| Compound | Symmetry | System | Theory | Remark | Result |
|---|---|---|---|---|---|
| AgCaCu4 | F-43m | - | DFT (PBEsol) | - | density of states within about 0.4 eV of the Fermi energy 0.418 states/eV per atom |
| As2HgK2Na2 | R-3m | (0001)-oriented surface, 9.4 Å thin film | DFT (PBEsol) | - | conduction band minimum below the vacuum level 1.35 eV |
| Al3AsGa2P4 | Imm2 | (010)-oriented surface, 5.8 Å thin film | HSE06 hybrid DFT | - | IP 5.98 eV |
| As2Bi3La6Sb | C2/m | - | HSE06 hybrid DFT | - | calculated E_gap 0.00 eV |
| NiPt4V3 | Pmmm | neutral antisite vanadium on the nickel sublattice, 32-atom supercell, referenced to the pure elements | HSE06 hybrid DFT | doubtful: it includes the strain energy of another functional's geometry | energy of formation -1.34 eV |
| CoSSe | P3m1 | two-dimensional crystal, 1 monolayer | HSE06 hybrid DFT | doubtful | work function φ 5.94 eV |
| AlGeTe3 | P-31m | sheet, 1 layer | PBEsol+D3(BJ) | - | hole effective mass (harmonic mean over directions) 0.216 m0 |
| Ge2NiSnSr | I4mm | neutral V_Sr center, 25-atom host supercell | DFT (PBEsol) | - | density of states within about 0.4 eV of the Fermi energy 0.393 states/eV per atom |
| TiTa4Mn5 | P4/mmm | (110) surface, 4.3 Å film | r2SCAN meta-GGA | doubtful | calculated E_gap 0.00 eV |
| AlCo6Ge | P4/mmm | neutral Al_Ge center, 32-atom host supercell | DFT (PBEsol) | - | density of states within about 0.4 eV of the Fermi energy 1.199 states/eV per atom; spin polarization near the Fermi level -63.54 %; total magnetization of the cell 31.24 μB; largest single-site spin moment (m_max) 1.652 μB |
| CdPb3SnTe5 | Cm | (010)-oriented surface, 6.7 Å thin film | HSE06 hybrid DFT | - | surface energy per unit area 0.34 J m-2 |
| AlTi2W | Fm-3m | (110)-oriented surface, 11.1 Å thin film | HSE06 hybrid DFT | - | density of states within about 0.2 eV of the Fermi energy 0.674 states/eV per atom |